{"compound": "Cu2Ge2O5", "space_group": "P2/m", "method": "r2SCAN", "mass density [g/cc]": 6.19, "signed distance to the hull of all other phases (positive above) [meV per atom]": 51, "cohesive energy [eV/atom]": 4.64}